Calculated properties

## orthorhombic Bi2S2Se [No. 71], substitutional arsenic impurity at the selenium site, 11.1% As doping
PBEsol+D3(BJ) results
net spin moment of the cell: 1 μB
largest spin moment on one atom: 0.309 μB

## orthorhombic intermetallic V3Ir5 [No. 38], substitutional rhodium impurity at the iridium site (site 2 of 3), site fraction 1/20
r2SCAN results
lattice constant a: 4.329 Å
lattice constant b: 5.430 Å
lattice constant c: 9.328 Å
mean distance from the doped site to its 12 nearest neighbours: 2.692 Å
change in volume per atom: -0.115 %

## tetragonal intermetallic MgSc3Pd2 [No. 123]
r2SCAN+D3(BJ)-ATM results
density of states within about 0.2 eV of the Fermi level: 0.697 states/eV per atom

## (311)-oriented fluorite-type Al2Pt surface, 3.6 Å thick film
HSE06 results
remark: doubtful: it includes the strain energy of another functional's geometry
surface energy: 1.79 J/m²

## tetragonal strontium zinc bismuth fluoride (SrZnBiF) [No. 129], substitutional tellurium impurity at the bismuth site, site fraction 1/8
SG4 results
remark: doubtful
substitution energy: -0.59 eV

## (110)-oriented tetragonal intermetallic Ca3AgIn2 surface [No. 123], 13.1 Å thick film
HSE06 results
work function: 3.23 eV

## (11-20)-oriented hcp Sn surface, 6.7 Å thick film
r2SCAN results
remark: doubtful
density of states within about 0.2 eV of the Fermi level: 0.337 states/eV per atom

## monoclinic Ga6Se5S [No. 8], nanosheet, 2L
r2SCAN+D3(BJ) results
remark: doubtful
electron effective mass: 0.19 electron masses

## tetragonal sodium copper carbide (NaCuC2) [No. 123], (110) surface, 10.5 Å thick film
HSE06 results
mean distance to the nearest neighbour: 1.761 Å
distance between the film's outermost nuclei: 8.177 Å
shortest distance between two atoms: 1.239 Å

## tetragonal intermetallic InAl8 [No. 139], neutral indium antisite on the aluminum site (next to 11 Al and 1 In), 27-site supercell
r2SCAN+SOC results
remark: doubtful
density of states within about 0.4 eV of the Fermi level: 0.413 states/eV per atom

## NiBi [Cmcm], (100) surface, 3.7 Å film
MS-PBEl results
work function: 4.23 eV

## Sn3Ge2 [Cm], In substituting for Sn (site 6 of 6), 1 in 18
PBEsol results
density of states within about 0.4 eV of the Fermi level: 0.448 states/eV per atom